The (11-20) surface of Ga3NPAs (P3m1) (3.7 Å film) was studied in PBE, where its surface energy equals 0.23 J/m².

Within PBE+D3(BJ), a nanosheet of BiSb3SeTe5 (Cm) (thickness 1 layer) is found to have a calculated band gap of 0.67 eV.

Within PBEsol, lanthanum on the strontium site in Sr-Ir compound SrIr2 (I41/amd) (25% La doping, -1% biaxial strain in the (001) plane) is found to have a density of states within about 0.4 eV of the Fermi level of 0.843 states/eV per atom.

Within LDA, InAlSe3 (R32) is found to have a bulk modulus of 75 GPa.

Within PBEsol, tungsten on the antimony site in Cu3SbSe4 (I-42m) (substituted fraction x = 1/4) is found to have a substitution energy of 0.67 eV.

The neutral aluminum vacancy (site 1 of 3) in ordered Ta0.5Nb0.5Al3 (Cmmm) (32-atom supercell) was studied in PBEsol, where its mean outward shift of the defect site's first shell of neighbours equals -0.028 Å and its largest shift of a host atom equals 0.061 Å.

Sc2GaAl3N6 (C2/m) was studied in HSE06 (remark: doubtful: it includes the strain energy of another functional's geometry), where its energy of mixing from ScAlN2 and GaAlN2 in the R-3m structure equals 5.144 meV/atom.

Within PET-OMat-S (machine-learned potential), Al5GaN4AsP (P3) is found to have a formation energy of -0.75 eV per atom.

Within r2SCAN, SnGe5C6 (Cm) is found to have a mean electron effective mass of 0.32 electron masses.

The neutral titanium vacancy in D019 Ti3Al (24-atom cell, Al-rich growth conditions) was studied in PBEsol, where its formation energy equals 2.06 eV.

Within PBE, Be3CdS2Te2 (R3m) is found to have a lattice constant a of 3.918 Å and a lattice constant c of 38.64 Å.

Within PBEsol, bismuth on the molybdenum site (site 1 of 2) in Ta2Mo2CN3 (P3m1) (25% Bi doping) is found to have a density of states within about 0.4 eV of the Fermi level of 0.370 states/eV per atom.